compound; system; method; remark; result
Ir(111), with a quarter layer of O in fcc hollows (2×2); "band of the bend of CH bonded to two C and Ir (mixed with the C-C stretch of CH bonded to two C and Ir; the highest in wavenumber of 6 such; one mode per cell) at the reacting site after the step RuCp2 → Ru(C5H5)* + C5H5*, 1.0 nm² cell"; GGA-PBEsol; "such values missed their lab check in r2SCAN+rVV10; the product may have lower forms"; ω_harm 1334 cm⁻¹
α-cristobalite SiO2(101) with 4.9 single silanols per nm²; "band of the Si-O stretch of OH bonded to Si (mixed with the motion of the slab's own bonds; 2 modes per cell) at the reacting site after the step O-HfCl3* + tBuOH → O-HfCl2(OtBu)* + HCl (earlier: HfCl4 binds at O-H and loses Cl as HCl), 1.6 nm² cell"; GGA-PBEsol; "such values missed their lab check in r2SCAN+rVV10; the product may have lower forms"; intensity-weighted band center in the harmonic approximation 956 cm⁻¹